Computed values

We ran DFT (r2SCAN) on tetragonal ZnMnAsO (P4mm) and found that its largest spin moment on one atom is 3.871 μB.